Q: What does HSE06 give for near-interfacial V_O defect with one S atom added, a-SiO2 on a-InGaZnO4 (1.3 Å into the a-InGaZnO4 from interface 1) (remark: one site in one model; one charge is only metastable; the glass itself may hold the carrier; the passivant doesn't stay bonded at the defect; includes a wider rearrangement of the stack; an unsure charge correction; its depth differs with its charge; this method missed its lab check)?
A: The (+6/+5) charge transition level above the VBM of amorphous InGaZnO4 is 3.12 eV.